Calculated properties

monoclinic HfSn3O8 in C2/m, #12 | DFT-PBEsol | lattice parameter along the a axis 9.569 Å | lattice parameter b 6.431 Å | length of lattice vector c 4.784 Å | ρ 7.474 g/cm³ | average nearest-neighbour interatomic distance 2.066 Å | β angle of the conventional unit cell 90.15 °
rhombohedral Ti2Ni2AlSb in R3m, #160, (0001) in-plane biaxial strain of -1.6% | DFT-PBEsol | lattice parameter along the a axis 4.001 Å | length of lattice vector c 20.29 Å | ρ 6.407 g/cm³ | average nearest-neighbour interatomic distance 2.434 Å | minimum distance from Ti to its nearest neighbors 2.377 Å | distance from Ti to its farthest first-shell neighbor 2.950 Å